Simulation summary

Task: estimate the r²SCAN result for YRhGa3Ge (space group No. 107).
Answer: mass per unit volume 7.14 g/cm^3, decomposition energy (negative if stable) 56 meV atom⁻¹, E_coh 4.31 eV/atom and total DOS at the Fermi energy 0.25 per eV per atom

Task: estimate the r²SCAN result for La5B4N9 (space group Pbcm).
Answer: mass per unit volume 6.01 g/cm^3, decomposition energy (negative if stable) 3 meV atom⁻¹ and E_coh 6.43 eV/atom
Experiment gives La5B4N9 (orthorhombic) a density of 6 g/cm³ (single crystal, X-ray density).

Task: estimate the r²SCAN result for Ca2Pd2In (space group C2/c).
Answer: mass per unit volume 5.91 g/cm^3, decomposition energy (negative if stable) -35 meV atom⁻¹, E_coh 3.72 eV/atom and total DOS at the Fermi energy 0.28 per eV per atom

Q: What does r²SCAN give for PaRu2 (space group No. 65)?
A: The mass per unit volume is 13.74 g/cm^3, the decomposition energy (negative if stable) is 42 meV atom⁻¹, the E_coh is 6.76 eV/atom and the total DOS at the Fermi energy is 0.91 per eV per atom.

Q: What does r²SCAN+rVV10 give for SrCo2Ge2 (space group I4/mmm)?
A: The mass per unit volume is 6.74 g/cm^3, the decomposition energy (negative if stable) is -9 meV atom⁻¹, the E_coh is 4.37 eV/atom and the total DOS at the Fermi energy is 0.36 per eV per atom.

Task: estimate the r²SCAN+U result for K2NaMnO4 (space group P21/m).
Answer: mass per unit volume 2.83 g/cm^3 and decomposition energy (negative if stable) -14 meV atom⁻¹

Q: What does r²SCAN+rVV10 give for LiZn2InTe4 (space group I-42m)?
A: The mass per unit volume is 5.26 g/cm^3, the decomposition energy (negative if stable) is 9 meV atom⁻¹ and the E_coh is 2.84 eV/atom.

Task: estimate the r²SCAN result for CrP2O7 (space group P21).
Answer: mass per unit volume 3.04 g/cm^3, decomposition energy (negative if stable) 12 meV atom⁻¹ and E_coh 5.27 eV/atom

Task: estimate the r²SCAN result for LiPd6In8 (space group No. 221).
Answer: mass per unit volume 9.42 g/cm^3, decomposition energy (negative if stable) 65 meV atom⁻¹, E_coh 3.52 eV/atom and total DOS at the Fermi energy 0.34 per eV per atom

Task: estimate the r²SCAN+rVV10 result for Hg3MoO6 (space group P-1).
Answer: mass per unit volume 8.71 g/cm^3, decomposition energy (negative if stable) 51 meV atom⁻¹ and E_coh 3.63 eV/atom

Task: estimate the r²SCAN+rVV10 result for SrBiS2F (space group No. 129).
Answer: mass per unit volume 5.58 g/cm^3, decomposition energy (negative if stable) -6 meV atom⁻¹ and E_coh 4.31 eV/atom

Q: What does r²SCAN give for Dy2CO (space group I41/amd)?
A: The mass per unit volume is 9.70 g/cm^3, the decomposition energy (negative if stable) is -46 meV atom⁻¹ and the total DOS at the Fermi energy is 0.05 per eV per atom.

Q: What does r²SCAN+U give for Na5Fe3As2O10 (space group P1)?
A: The mass per unit volume is 4.46 g/cm^3 and the decomposition energy (negative if stable) is 141 meV atom⁻¹.

Q: What does r²SCAN give for Ho4PtSi3 (space group Pmm2)?
A: The mass per unit volume is 9.05 g/cm^3, the decomposition energy (negative if stable) is 24 meV atom⁻¹ and the total DOS at the Fermi energy is 0.51 per eV per atom.

Q: What does r²SCAN+rVV10 give for Mg3CdS4 (space group No. 215)?
A: The mass per unit volume is 2.82 g/cm^3, the decomposition energy (negative if stable) is 44 meV atom⁻¹ and the E_coh is 3.81 eV/atom.

Task: estimate the r²SCAN result for CaAg2Zn3 (space group P6/mmm).
Answer: mass per unit volume 6.79 g/cm^3, decomposition energy (negative if stable) -1 meV atom⁻¹, E_coh 2.28 eV/atom and total DOS at the Fermi energy 0.39 per eV per atom

Q: What does r²SCAN give for HgCd3Te4 (space group No. 215)?
A: The mass per unit volume is 6.16 g/cm^3, the decomposition energy (negative if stable) is 4 meV atom⁻¹ and the E_coh is 2.07 eV/atom.

Q: What does r²SCAN+rVV10 give for Mg3ZnSe4 (space group No. 31)?
A: The mass per unit volume is 3.75 g/cm^3, the decomposition energy (negative if stable) is 25 meV atom⁻¹ and the E_coh is 3.53 eV/atom.

Task: estimate the r²SCAN+rVV10 result for Cs3Na2I5 (space group Immm).
Answer: mass per unit volume 4.12 g/cm^3, decomposition energy (negative if stable) 22 meV atom⁻¹ and E_coh 2.82 eV/atom

Q: What does r²SCAN give for Zr5N2 (space group No. 15)?
A: The mass per unit volume is 6.62 g/cm^3, the decomposition energy (negative if stable) is 17 meV atom⁻¹, the E_coh is 6.60 eV/atom and the total DOS at the Fermi energy is 0.58 per eV per atom.

Task: estimate the r²SCAN result for ZrPd6Cu (space group No. 123).
Answer: mass per unit volume 10.87 g/cm^3, decomposition energy (negative if stable) 21 meV atom⁻¹, E_coh 4.75 eV/atom and total DOS at the Fermi energy 0.65 per eV per atom

Q: What does r²SCAN give for Y5Ga2O2 (space group No. 74)?
A: The mass per unit volume is 5.15 g/cm^3, the decomposition energy (negative if stable) is 111 meV atom⁻¹, the E_coh is 5.24 eV/atom and the total DOS at the Fermi energy is 0.42 per eV per atom.

Q: What does r²SCAN give for Sc2Hf3Ge4 (space group No. 14)?
A: The mass per unit volume is 8.82 g/cm^3, the decomposition energy (negative if stable) is -4 meV atom⁻¹, the E_coh is 5.57 eV/atom and the total DOS at the Fermi energy is 0.57 per eV per atom.

Task: estimate the r²SCAN result for Sr3Al2Ge4 (space group No. 12).
Answer: mass per unit volume 4.56 g/cm^3, decomposition energy (negative if stable) -1 meV atom⁻¹, E_coh 3.71 eV/atom and total DOS at the Fermi energy 0.02 per eV per atom

Q: What does r²SCAN+rVV10 give for MgInAlS4 (space group I-4)?
A: The mass per unit volume is 2.95 g/cm^3, the decomposition energy (negative if stable) is 34 meV atom⁻¹ and the E_coh is 4.13 eV/atom.

Q: What does r²SCAN give for RuRh8 (space group No. 139)?
A: The mass per unit volume is 12.45 g/cm^3, the decomposition energy (negative if stable) is -1 meV atom⁻¹, the E_coh is 5.52 eV/atom and the total DOS at the Fermi energy is 1.03 per eV per atom.

Task: estimate the r²SCAN result for SrNiSn (space group No. 14).
Answer: mass per unit volume 5.89 g/cm^3, decomposition energy (negative if stable) 40 meV atom⁻¹, E_coh 3.73 eV/atom and total DOS at the Fermi energy 0.32 per eV per atom

Q: What does r²SCAN+U give for Ho2Mn2O7 pyrochlore?
A: The mass per unit volume is 7.61 g/cm^3 and the decomposition energy (negative if stable) is -49 meV atom⁻¹.

Q: What does r²SCAN give for Lu2Co3Al (space group No. 166) (treated as non-magnetic)?
A: The mass per unit volume is 10.28 g/cm^3, the E_coh is 4.62 eV/atom and the total DOS at the Fermi energy is 0.856 per eV per atom.

Task: estimate the r²SCAN result for Cu3PSe2S2 (space group Pmn21).
Answer: mass per unit volume 4.92 g/cm^3, decomposition energy (negative if stable) 19 meV atom⁻¹ and E_coh 3.52 eV/atom

Q: What does r²SCAN give for CdGaON (space group Pmc21)?
A: The mass per unit volume is 6.44 g/cm^3, the decomposition energy (negative if stable) is 162 meV atom⁻¹ and the E_coh is 3.70 eV/atom.

Task: estimate the r²SCAN result for TaRu2Be (space group No. 225).
Answer: mass per unit volume 12.04 g/cm^3, decomposition energy (negative if stable) 60 meV atom⁻¹, E_coh 6.48 eV/atom and total DOS at the Fermi energy 0.77 per eV per atom